Computed values

bare α-quartz SiO2(0001) closed by siloxane bridges, etch step (*O)3SiF + HCl(g) → (*O)2SiClF + *OH (HCl breaking the Si-O back bond; once the site has reacted with 1 HF), supercell cross-section 1.44 nm²
functional: HSE06-D3(BJ)//r²SCAN+rVV10
remark: one edge is a state of the slab's back
theoretical HOMO–LUMO gap of the thin slab before the step, including surface states: 7.43 eV
pre-reaction highest occupied energy level of the slab with respect to vacuum: -9.56 eV
LUMO level of the slab before the etch step (E_vac = 0): -2.13 eV
theoretical electronic band gap of the thin slab in the transition structure, with surface states included: 6.17 eV
theoretical gap between the highest occupied and lowest unoccupied levels of the thin slab with adsorbed products, including surface states: 7.08 eV